O_i in Ni13Pd2 [P-1, #2] was studied in r2SCAN, where its binding energy of one added O atom equals 0.88 eV, its volume that one added O atom takes up equals 11.8 Å³ and its change of the cell's net moment with one O atom added equals 0.43 μB. Within r2SCAN, Sc5Ga3 [P63/mcm] is found to have a density of 4.29 g/cm³ and a cohesive energy of 4.17 eV/atom.